crystal	space group	case	theory	remark	result
TiC	Fm-3m	Li on Ti's site, rich limits set by the pure elements or spontaneous vacancies, ignoring other compounds	PBEsol on r²SCAN geometries	not checked against measurements	solution energy of Li under Ti-rich conditions, relative to bulk Li 4.71 eV; solution energy of Li under C-rich conditions, relative to bulk Li 4.04 eV
cubic PtAl2	Fm-3m, #225	C_i migration, C on the Pt site with that atom kicked out in the ground state, at the highest saddle point for 3D diffusion, where C has 2 Al and 2 Pt neighbors	r2SCAN	-	Bader charge on C -1.70 e; carbon atomic volume V from Bader partitioning 15.0 Å^3
2H-MoSe2 (P63/mmc) with 6.25% of the Se atoms replaced by I (2.0×10²¹ cm⁻³)	-	layered bulk, neutral dopants in a periodic supercell, undoped r2SCAN+rVV10 lattice parameters, without SOC	r²SCAN on r²SCAN+rVV10 geometries	the same calculation in HSE06 missed its lab check	calculated doping-induced band gap change between the host-like band edges -0.179 eV
diamond cubic Si	-	Au_Si-Se_Si pair, most favourable atomic arrangement for each defect charge	r2SCAN	-	minimum principal component of the elastic dipole tensor for q = 0 (positive = expansive) -0.3 eV; middle principal value of the elastic dipole tensor Pij at q = 0 (positive = expands the crystal) 7.2 eV; highest principal component of the elastic dipole tensor, P_max (charge state 0, positive for expansion of the host) 8.5 eV
outward diffusion of B at the Al-terminated NiAl(100) surface	-	1.5 B atoms/nm², from its most stable site up to 2.15 Å deep to that on the surface	rev-vdW-DF2	not checked against measurements; a host atom moved far off its site; metastable, as a structure with a displaced host atom lies lower; the saddle leads to a state with a displaced host atom	ZPE-uncorrected overall barrier 0.36 eV; zero-point vibrational energy (ZPVE) correction to the barrier height -0.02 eV; attempt frequency at 300 °C 7.2e+12 s⁻¹
monoclinic ZrO2	P21/c	Mg on Zr's site next to interstitial H, charge 0, spin 1/2, about C1 symmetry, nucleus: O with 2 Zr at 2.08 to 2.12 Å and 1 O at 2.35 Å, with the most spin	PBEsol on HSE06 geometries	this charge is never the stable one	¹⁷O A_iso -24.1 MHz; ¹⁷O dipolar hyperfine coupling T (A∥ = a_iso + 2T) -83.2 MHz; quadrupolar coupling constant χ of oxygen-17 -9.04 MHz; atomic spin population (Voronoi partitioning) 0.553 electrons
amorphous Ga-Zn mixed oxide with a molar Ga-to-Zn ratio of 5:1	-	Ga atom (bonded to 4 O; 3.85 Å from the defect) at interstitial H (charge -1; as H on metal; nearest metals Ga at 1.6 Å, Ga at 1.6 Å, Ga at 2.9 Å, Ga at 3.0 Å and Ga at 3.3 Å)	r2SCAN	such values missed their lab check; a learned potential made the glass; usually not the lowest form at this charge	gallium-71 quadrupolar coupling C_Q 32.7 MHz; EFG tensor asymmetry 0.39
amorphous mixed oxide of indium, gallium and zinc in the atomic proportions 1:3:6	-	Zn atom (bonded to 4 O; 2.99 Å from the defect) at an O vacancy holding two H (charge 0; as two H on metals; the missing O was bonded to 4 Zn; nearest metals Zn at 1.8 Å, Zn at 2.1 Å, Zn at 2.4 Å, Zn at 2.8 Å and Ga at 3.4 Å)	r2SCAN	such values missed their lab check; a learned potential made the glass	⁶⁷Zn quadrupole coupling C_Q (eQV_zz/h) 19.0 MHz; EFG tensor asymmetry 0.31
hydrogen–oxygen-vacancy complex in the vicinity of the Si(001)–SiO2 interface	-	d_int = 5.3 Å (in a-SiO2, from interface #1)	HSE06	one site in one model; not checked against measurements	E_bind of H (isolated-atom reference, positive = stable against loss of the atom), same charge +1 with and without the atom 5.03 eV; E_bind of H (isolated-atom reference, positive = stable against loss of the atom), same charge 0 with and without the atom 0.84 eV; Eb vs. free H atom (EF = EV of Si, positive if bound) 1.83 eV; dissociation energy to release a free H atom with the Fermi level at midgap of Si (positive if bound) 1.27 eV; H binding energy with respect to the isolated atom, Fermi energy at the conduction-band edge of Si (positive if binding is favourable) 0.84 eV
tetragonal rutile SnO2	-	In_Sn-In_Sn pair, q = +1, S = 3/2, approximately C1 symmetry	DD-PBE0 on HSE06 geometries	a lower, rearranged state exists; a state with opposed spins is lower; the ground state is unsure	net spin magnetization summed over all In sites -0.02 electrons; net spin magnetization summed over all O sites 3.06 electrons; net spin magnetization summed over all Sn sites -0.04 electrons
SiO2 (amorphous, surface OH: 4.1 nm⁻²)	-	band of the bend of OH bonded to Si (mixed with the antisymmetric Si-O stretch of O bonded to two Si; the higher in wavenumber of 2 such; one mode per cell) at the reacting site before the step O-H* + O-SiH3* → (O)2SiH2* + H2 (earlier: SiH3(NiPr2) binds at O-H and loses NiPr2 as HNiPr2), slab model with a cell area of 1.5 nm²	r²SCAN+rVV10	one small patch, and a learned potential made the glass	participation of the named motion in the band 69 %
(0001) surface of β-Si3N4 terminated by NH2 (6.0 nm⁻²) and NH (6.0 nm⁻²)	-	etch step (*N)2(*NH)Si(SH) + HF(g) + H2O(g) → (*N)2(*NH)SiF + H2O(g) + H2S(g) (HF replacing SH, with H2O as the proton's relay), lateral cell size: 1.50 nm²	transition-state theory on HSE06-D3(BJ)//r²SCAN+rVV10 with a CCSD(T) cluster correction	r2SCAN+rVV10 missed its lab check on barriers; a barrierless path may exist; a higher saddle may lie on the way	base-10 logarithm of the first-order rate constant in s⁻¹ for reaction of the adsorbed reactant at 25 °C -23.9; base-10 logarithm of the first-order rate constant in s⁻¹ for reaction of the adsorbed reactant at 250 °C -8.0; base-10 logarithm of the first-order rate constant in s⁻¹ for reaction of the adsorbed reactant at 600 °C 0.5
clean InAs(110)	-	gain peak (mostly the antisymmetric C-H stretch of CH3 bonded to N) in the infrared difference spectrum (after less before, reacting groups only, field normal to the surface, 20 cm-1 line width) of the step SiMe3(NMe2) → SiMe3* + NMe2*, slab model with a cell area of 1.6 nm²	r²SCAN+rVV10	not checked against measurements; the product may have lower forms	IR band strength gained per cell, quoted for a single line with the same peak height 6.1 km/mol
amorphous mixed oxide of indium, gallium and zinc in the atomic proportions 1:4:1	-	Zn atom (bonded to 5 O at 2.02 to 2.14 Å), quenched, defect-free, sample ID 5	r²SCAN with semicore states	such values missed their lab check; a learned potential made the glass	⁶⁷Zn quadrupole coupling C_Q (eQV_zz/h) 18.8 MHz
NH3-assisted hydrolysis of the Si–Si bond in the silicon cluster model SiH(SiH3)(OH)-SiH3 in aqueous solution	-	extra explicit waters: 3, etchant: 1 M, mechanism: associative	DLPNO-CCSD(T)/CBS//B3LYP-D4 plus ωB97M-V/SMD solvation	this method missed its lab check; the change with temperature is unreliable	lg(k/s⁻¹) per bond from Eyring theory at 80 °C and c(etchant) = 1 mol/L 1.7
F-terminated Si0.5Ge0.5(100)-(2×1) with one F per dimer atom	-	etch step H(g) → H (on the site's neighbour Si), with the surface's Ge-Si parted (the first reaction of H• near the Si-Si back bond of (*GeF)(*Si)2SiF), near the site: one Si that starts bonded to Si at 2.35, Ge at 2.40, Ge at 2.40 and Ge at 2.40 Å, 1.22 nm² cell	r²SCAN+rVV10	one random arrangement of the alloy	ZPE correction to ΔE_rxn (product relative to separated reactants) 0.18 eV
Pt(111): cyclo[CH2CH2CH2CHCH]* → cyclo[CH2CH2CHCHCH]* + H*	-	-	rev-vdW-DF2	this method missed its lab check	transition-state energy relative to the adsorbed reactant 0.74 eV; ETS − E(gas-phase reactant) -0.95 eV
trigonal Ta2N	P-3m1, #164	unsupported Ø 0.65 nm nanowire with [0001] axial orientation, made, wire stoichiometry Ta8N4, 12-atom 1D unit cell, alternative spin state, summed moment 0.72 μB/cell, max. local moment 0.18 μB	RPBE on rescaled r²SCAN geometries	-	energy per 12-atom cell above the magnetic state with local moments of up to 0.12 μB totaling 0.24 μB 0.031 eV
amorphous mixed oxide of indium, gallium and zinc in the atomic proportions 4:1:1	-	O atom (neighbours Ga at 1.86 Å (which has 4 O), Zn at 2.02 Å (4 O), In at 2.24 Å (5 O), In at 2.43 Å (6 O); 2.14 Å from the defect) at an O vacancy (charge +2; the missing O was bonded to 2 In and 1 Ga; nearest metals In at 2.0 Å, Ga at 2.1 Å, In at 2.7 Å, Zn at 3.1 Å and Ga at 3.1 Å), 1 eV broadening, energies calibrated against the measured ZnO peak	r²SCAN with a full core hole	not checked against measurements; a learned potential made the glass	σ_peak (O K-edge absorption, 1st of 4 peaks) 0.98 Mb; cross section at the 2nd of 4 maxima in the O K-edge NEXAFS 0.95 Mb; oxygen K-edge X-ray absorption cross section at peak 3 of 4 0.81 Mb; σ_peak (O K-edge, peak 4 of 4) 0.38 Mb
MoN	Pnma	Ta migration by the vacancy mechanism, on Mo's site, paired with a vacancy of Mo, axes b < c < a	PBEsol on r²SCAN geometries	not checked against measurements; the perfect host can distort, which makes this less sure	Eb(solute–vacancy), with Eb > 0 for attraction 0.25 eV
polar orthorhombic Hf0.5Zr0.5O2 with Sn substituting for 6.25% of the cations	-	(001) film, +2% biaxial strain, one Hf15Zr15Sn2O64 SQS	r²SCAN+rVV10	-	Q_Bader(Zr), mean 2.69 e
layered hexagonal (held flat) AlN with Zn on 8.33% of the cation sites and Hf on 8.33% of the cation sites	-	clamped to the wurtzite phase's (0001) plane at 0% biaxial strain, one quasi-random Al40Zn4Hf4N48 cell	LDA	not checked against measurements	ΔE relative to the wurtzite film 330.1 meV per formula unit
single iridium adatom on gold (111) subjected to 3% in-plane biaxial compression	-	-	r²SCAN+rVV10	this method missed its lab check on metal adatoms; functionals disagree on its spin	Ead, free-atom reference (negative for exothermic adsorption) -3.575 eV
Al vacancy near the interface of SiO2 on the polar faces of Al0.25Ga0.75N	-	3.9 Å inside Al0.25Ga0.75N from its N-polar (000-1) interface with SiO2 (interface 2), bonded to 4 N	HISS	one site in one model; not converged with the cell's size; an unsure charge correction; the same calculation in HSE06 missed its lab check	spacing of the (q/q−1) and (q+1/q) charge transition levels, U_eff = ε(q/q−1) − ε(q+1/q), at q = -2 0.48 eV
[1-100] symmetric tilt grain boundary with (11-21) boundary plane in hcp Ru	-	uniaxial tension normal to the boundary at 0 K, in-plane lattice fixed, 40-site bicrystal, narrowest width 4.7 Å, boundary spacing 13 Å	RPBE	not checked against measurements	σ_ideal/σ_ideal,bulk − 1, bulk pulled the same way in its primitive cell -25.1 %
α-Al2O3(0001) (hydroxylated, 15.3 μ-OH/nm²)	-	ordered monolayer of the aminosilane C15H33NSi (O-H* + R-SiMe2(NMe2) → O-SiMe2R* + HNMe2, R = undec-10-enyl), packing density 2.04 molecules/nm², 2 per supercell	r²SCAN+rVV10 on rev-vdW-DF2 geometries	this kind of calculation missed its lab check; such changes were mostly too negative	WF shift vs. uncoated substrate (flat-band vacuum-level step) 0.57 eV
wurtzite ZnO	-	Ag_Zn-N_O pair, charge +2, spin 1, about Cs symmetry, nucleus: Zn with 4 O at 1.92 to 2.11 Å, 2.89 Å from the atom with the most spin, mean of 2 alike	PBEsol on HSE06 geometries	-	CQ(⁶⁷Zn) 40.7 MHz; atomic spin population (Voronoi partitioning) 0.021 electrons
Al–N(CH3)2 bond scission in adsorbed Al(N(CH3)2)2(EtCp) giving Al(N(CH3)2)(EtCp)* + N(CH3)2* on RuAl(110) with mixed Al/Ru termination	-	-	rev-vdW-DF2	this method puts whole depositions too far uphill; an adsorbate's ring lies on the surface, and has nearly left its metal	reaction energy at infinite separation of the adsorbed species 0.54 eV
elementary step Ir(hfac)(CO)2* → Ir(hfac)(CO)* + CO* on Al-precovered Ir(211) (4.4 Al/nm²)	-	1.82 nm² cell, hfac: hexafluoroacetylacetonate	rev-vdW-DF2	this method missed its lab check on clean surfaces' barriers; the clean surface's value is doubtful	change in apparent activation energy relative to the clean surface, both measured from the gas phase -0.99 eV
the aqueous oxidation of the Si-Si bond of SiH2(NH2)-SiH3 (a cluster model of silicon-rich nitride) by peracetic acid	-	3 further explicit waters, etchant at 1 mol/L, multistep oxidation	ωB97M-V/C-PCM//B3LYP-D4	this method missed its lab check; the change with temperature is unreliable; probably overstates the barrier, as another protonated group would leave first	lg(k/s⁻¹) per bond from Eyring theory at 80 °C and c(etchant) = 1 mol/L 6.1
Ge(100)-(2×1), with one Cl on each dimer atom	-	surface Ge atom (bonded to Cl and 2 Ge, and to O of the adsorbate; 1.7 Å below the adsorbate-free surface's top heavy atom) beside reacted RuO4 (inserted into a surface bond), coverage 0.78 per nm²	r²SCAN ΔSCF on r²SCAN+rVV10 geometries	its lab check passed, but had no case like this; a 3p hole stands in for the 3d one; other products may be lower	Ge 3d5/2 BE (vs. E_vac of the adsorbate-free surface, one-point calibration to experiment) 36.38 eV; Ge 3d5/2 binding energy shift relative to the substrate peak 1.14 eV; initial-state term of ΔEB(Ge 3d5/2) relative to the substrate line 0.75 eV; Ge 3d5/2 final-state shift vs. the substrate line 0.39 eV
amorphous In-Zn mixed oxide with a molar In-to-Zn ratio of 5:1	-	O atom (bonded to 3 In; 3.00 Å from the defect) at an O vacancy (charge +2; the missing O was bonded to 4 In; nearest metals In at 2.4 Å, In at 2.4 Å, In at 2.6 Å, In at 2.7 Å and In at 3.6 Å)	LAK on r²SCAN geometries	such values missed their lab check; a learned potential made the glass	oxygen-17 quadrupolar coupling C_Q 3.94 MHz